Calculated properties

We ran DFT (r2SCAN) on Sc2Rh5SnSi2 (P4/mbm, #127) and found that its resistivity times mean free path along worst axis is 52.8 ×10⁻¹⁶ Ω m².
When Ba6Y2Co4O15 (P2/c, #13) is calculated with r²SCAN+U, the nearest neighbours (Co–O) is 1.79 Å, the nearest neighbours (Y–O) is 2.20 Å and the nearest neighbours (Ba–O) is 2.58 Å.
When Rb3Sr2NpO6 (C2/m, #12) is calculated with DFT (r2SCAN), the mean electron mass is 14.00 electron masses.
We ran DFT (r2SCAN) on SrNiGe3 (I4mm, #107) and found that its reflectance (450 nm) is 53 %, its reflectance (550 nm) is 55 %, its reflectance (633 nm) is 52 % and its reflectance (650 nm) is 52 %.
We ran r²SCAN+rVV10 on Gd3MnI3 (P2_1/m, #11) and found that its electrons per atom (filled shells, I 5p) is 5.2 and its band centre from the Fermi level (filled shells, I 5p) is -4.78 eV.
When C14H8AsF8N3S (C2/c, #15) is calculated with r²SCAN+rVV10, the mean Bader basin volume (C) is 10.1 Å³, the mean Bader basin volume (H) is 5.9 Å³, the mean Bader basin volume (As) is 5.0 Å³, the mean Bader basin volume (N) is 16.3 Å³, the mean Bader basin volume (S) is 16.2 Å³ and the mean Bader basin volume (F) is 15.2 Å³.
When CsRb4Zn3F12 (Im-3m, #229) is calculated with hybrid DFT (HSE06), the calculated gap of one spin is 7.16 eV.
We ran DFT (r2SCAN) on Ag2Al (Pnma) and found that its states at the Fermi level is 0.25 per eV per atom.
When Rb2TlAlO4 (I-4, #82) is calculated with r²SCAN with spin–orbit coupling, the valence spin splitting is 24 meV and the conduction spin splitting is 0.00 meV.
When Rb2BiCo3F12 (C2/m, #12) is calculated with r²SCAN+U shifted to the HSE06 gap, the calculated onset above band gap is 0.78 eV, the onset of direct absorption at 10 per μm is 2.88 eV, the direct absorption at 589 nm is 0.00 per μm and the efficiency of an ideal solar cell 0.5 μm thick by direct absorption is 9.5 %.
When Y6IrO12 (R-3, #148) is calculated with r²SCAN shifted to the HSE06 gap, the calculated onset above band gap is 0.12 eV, the onset of direct absorption at 10 per μm is 2.43 eV, the direct absorption at 589 nm is 0.00 per μm and the efficiency of an ideal solar cell 0.5 μm thick by direct absorption is 15.6 %.
When C13H21NaO4 (P1, #1) is calculated with r²SCAN+rVV10, the elastic constant (C44) is 7.5 GPa, the elastic constant (C55) is 3.7 GPa, the elastic constant (C66) is 4.3 GPa, the elastic constant (C14) is 0.2 GPa, the elastic constant (C15) is 0.3 GPa and the elastic constant (C16) is 0.3 GPa.